compound  symmetry  system  functional  remark  result  expt.
cristobalite-type germania  P4_12_12  -  HSE06+BSE  -  E_b (lowest direct exciton) 0.992 eV; real part of the complex refractive index at 589 nm with excitonic effects 1.744  GeO2 (quartz, P3121): refractive index 1.735
Rb2KYF6  Fm-3m  -  HSE06+BSE  -  E_b (lowest direct exciton) 1.613 eV; excitation energy of the lowest-lying bright excitonic state 6.770 eV; energy at which optical absorption first reaches 10 per micrometre 6.571 eV; optical reflectivity at a wavelength of 589 nm 3.656 %; refractive index at 589 nm 1.473  -
GeHF3  P6_3  8 GPa  HSE06+BSE  -  E_b (lowest direct exciton) 2.206 eV; excitation energy of the lowest-lying bright excitonic state 6.795 eV; real part of the complex refractive index at 589 nm with excitonic effects 1.646  -
Mg2ZrTiO6  R3  +1% (11-20) biaxial strain  HSE06+BSE  -  E_b (lowest direct exciton) 1.090 eV; excitation energy of the lowest-lying bright excitonic state 4.449 eV; energy at which optical absorption first reaches 10 per micrometre 4.418 eV; optical reflectivity at a wavelength of 589 nm 14.24 %; refractive index at 589 nm 2.212  -
ilmenite-type zinc metatitanate  -  R-3 ordering, 25% unlike pairs  HSE06+BSE  -  E_b (lowest direct exciton) 0.514 eV; excitation energy of the lowest-lying bright excitonic state 4.369 eV; real part of the complex refractive index at 589 nm with excitonic effects 2.293  -
LiAlO2  P63/mmc  -  HSE06+BSE  -  E_b (lowest direct exciton) 0.602 eV; excitation energy of the lowest-lying bright excitonic state 5.097 eV; real part of the complex refractive index at 589 nm with excitonic effects 1.785  LiAlO2 (phase not stated): refractive index 1.624 (at 589 nm, in the basal plane)
Ruddlesden–Popper K3Cd2F7  I4/mmm  -  G0W0+BSE  -  E_b (lowest direct exciton) 1.420 eV; excitation energy of the lowest-lying bright excitonic state 6.992 eV; energy at which optical absorption first reaches 10 per micrometre 6.876 eV; optical reflectivity at a wavelength of 589 nm 3.519 %; refractive index at 589 nm 1.462; refractive index at 193 nm 1.735  -
GeIBr2  C2/m  -  G0W0+BSE  -  E_b (lowest direct exciton) 1.389 eV; excitation energy of the lowest-lying bright excitonic state 3.449 eV; real part of the complex refractive index at 589 nm with excitonic effects 1.878  -
CSe  Pnma  1 GPa  HSE06+BSE  -  E_b (lowest direct exciton) 1.268 eV; excitation energy of the lowest-lying bright excitonic state 2.618 eV  -
Ge2H6O2Se  Cmcm  in the unit cell of Ge2H6O2S  HSE06+BSE  -  E_b (lowest direct exciton) 1.151 eV; excitation energy of the lowest-lying bright excitonic state 2.723 eV; real part of the complex refractive index at 589 nm with excitonic effects 2.111  -
MoH3F3  R3m  -  G0W0+BSE  -  E_b (lowest direct exciton) 2.309 eV; excitation energy of the lowest-lying bright excitonic state 3.192 eV; real part of the complex refractive index at 589 nm with excitonic effects 2.067  -
CsInMo2O8  P-3m1  +2.4% uniaxial strain along [11-20]  HSE06+BSE  -  E_b (lowest direct exciton) 2.435 eV; excitation energy of the lowest-lying bright excitonic state 3.947 eV; real part of the complex refractive index at 589 nm with excitonic effects 1.788  -
CaGeS2O8  R-3m  -  HSE06+BSE  -  E_b (lowest direct exciton) 0.841 eV; excitation energy of the lowest-lying bright excitonic state 4.445 eV; real part of the complex refractive index at 589 nm with excitonic effects 1.903  -
SiF4  C2/c  -  HSE06+BSE  -  E_b (lowest direct exciton) 3.306 eV; excitation energy of the lowest-lying bright excitonic state 8.076 eV; real part of the complex refractive index at 589 nm with excitonic effects 1.357  -
PbAs2O2F8  P-1  -  HSE06+BSE  -  E_b (lowest direct exciton) 2.458 eV; excitation energy of the lowest-lying bright excitonic state 2.534 eV  -
sulphur dioxide  P1  -  HSE06+BSE  -  E_b (lowest direct exciton) 3.101 eV; excitation energy of the lowest-lying bright excitonic state 3.356 eV  -
CClSb  I4mm  -  HSE06+BSE  -  E_b (lowest direct exciton) 2.914 eV; excitation energy of the lowest-lying bright excitonic state 2.450 eV  -
bromoform (CHBr3)  P63  at 3 GPa  HSE06+BSE  -  E_b (lowest direct exciton) 1.272 eV; excitation energy of the lowest-lying bright excitonic state 4.025 eV; real part of the complex refractive index at 589 nm with excitonic effects 2.118  -
gallium vanadate  Cmcm  in the unit cell of AlVO4  HSE06+BSE  -  E_b (lowest direct exciton) 1.379 eV; excitation energy of the lowest-lying bright excitonic state 3.642 eV; real part of the complex refractive index at 589 nm with excitonic effects 2.096  -
double perovskite Ba2MgUO6  -  +3% (111) biaxial strain  HSE06+BSE  doubtful  E_b (lowest direct exciton) 1.630 eV  -
mercury(II) molybdate  P2/c  -  HSE06+BSE  -  E_b (lowest direct exciton) 0.383 eV; excitation energy of the lowest-lying bright excitonic state 2.784 eV; optical reflectivity at a wavelength of 589 nm 20.97 %; refractive index at 589 nm 2.689  -
C6H4INO2  P-1  1.5 GPa  HSE06+BSE  -  E_b (lowest direct exciton) 0.904 eV; excitation energy of the lowest-lying bright excitonic state 2.690 eV  -
LiAgCrO4  I-4  uniaxially strained by +3.6% along [001], zero transverse strain  G0W0+BSE  -  E_b (lowest direct exciton) 1.595 eV; excitation energy of the lowest-lying bright excitonic state 3.270 eV; energy at which optical absorption first reaches 10 per micrometre 3.449 eV; optical reflectivity at a wavelength of 589 nm 9.601 %; refractive index at 589 nm 1.898  -
C4H8N10O8  P-1  -0.8% biaxial strain in the (010) plane  HSE06+BSE  -  E_b (lowest direct exciton) 2.133 eV; excitation energy of the lowest-lying bright excitonic state 2.181 eV  -